Calculated properties

r2SCAN run on Ca4Ni2Ga3 [#12] finished: hyperbolic window width = 0.00 eV, mean imaginary dielectric constant ε₂ due to interband transitions at wavelengths of 800 to 2500 nm = 35
r2SCAN run on CaScPd2As2 [P63/mmc] finished: R at λ = 450 nm = 40 %, R at λ = 550 nm = 38 %, R at λ = 633 nm = 38 %, R at λ = 650 nm = 39 %
r²SCAN+rVV10 shifted to the HSE06 gap run on InTeCl [#14] finished: refractive index n (λ → ∞) = 2.50, optical permittivity ε_opt = 6.24, real part of the complex refractive index at 589 nm = 2.74, long-wavelength birefringence = 0.106, optical anisotropy Δn (589 nm) = 0.170, absorption threshold for vertical transitions at α = 1 μm⁻¹ = 2.64 eV
r2SCAN run on BaPd2Zn9 [#141] finished: interband ε_2 at 3 eV = 11, interband ε_2 at 5 eV = 4.5
r²SCAN with spin–orbit coupling run on colusite Cu13TiSb3S16 finished: SOC-induced split-off energy of the valence band = 0.058 eV, spin splitting of the valence band = 0.00 meV, spin-splitting energy ΔE (CB) = 0.00 meV
r2SCAN run on Y2MgZn [#123] finished: net magnetization = 0.07 μ_B/atom
r²SCAN+rVV10 run on Bi2Cu2ScO4Se2 [#139] finished: nearest-neighbour bond length d(Bi–O) = 2.21 Å, nearest-neighbour bond length d(Sc–O) = 2.27 Å, nearest-neighbour bond length d(Cu–Se) = 2.43 Å
r2SCAN run on Sc3MgAu2 [#26] finished: (ρλ)_max (worst transport axis) = 44.4 ×10⁻¹⁶ Ω m²
r2SCAN run on La2Co3CuAs4 [#115] finished: ⟨q_Bader⟩(La) = 1.55 e, ⟨q_Bader⟩(Co) = -0.05 e, ⟨q_Bader⟩(Cu) = 0.03 e, ⟨q_Bader⟩(As) = -0.74 e
r2SCAN run on Sc3NiIr2Al3 [#189] finished: optical absorption per unit volume of a small spherical particle in water between 400 and 700 nm = 14 μm²/μm³, optical absorption per unit volume of a small spherical particle in water between 700 and 1350 nm = 5.2 μm²/μm³
r²SCAN+rVV10 run on LaIn2Bi3 [Cmmm] finished: ⟨q_Bader⟩(La) = 1.28 e, ⟨q_Bader⟩(In) = 0.15 e, ⟨q_Bader⟩(Bi) = -0.52 e
r2SCAN run on MgCo6P4 [#187] finished: incompressibility = 213 GPa
r²SCAN+U run on Rb4BiPu3O12 [#2] finished: bismuth electric field gradient (V_zz) = 58.7 ×10²¹ V/m², Bi quadrupolar asymmetry parameter η_Q = 0.59, magnitude of C_Q(Bi) = 599 MHz, highest-frequency Bi NQR line = 97.0 MHz
r2SCAN run on Sc3FeAl3Si2 [#189] finished: C11 = 207 GPa, C12 = 43.6 GPa, C13 = 66.6 GPa, C33 = 202 GPa, C44 = 107 GPa
r2SCAN run on YCuZnSi2 [#119] finished: plasma frequency = 3.73 eV, rms Fermi velocity ⟨v_F²⟩^(1/2) = 5.73 ×10⁵ m/s, electrical resistivity times electron MFP = 22.0 ×10⁻¹⁶ Ω m², smallest intraband plasma frequency = 3.71 eV, largest intraband plasma frequency = 3.74 eV, resistivity–mean free path product along the best axis = 20.6 ×10⁻¹⁶ Ω m²
r2SCAN run on Ba2Au2Al6Ge3 [#107] finished: plasma frequency = 3.05 eV, rms Fermi velocity ⟨v_F²⟩^(1/2) = 5.94 ×10⁵ m/s, electrical resistivity times electron MFP = 34.0 ×10⁻¹⁶ Ω m², smallest intraband plasma frequency = 0.90 eV, largest intraband plasma frequency = 3.68 eV, resistivity–mean free path product along the best axis = 23.8 ×10⁻¹⁶ Ω m²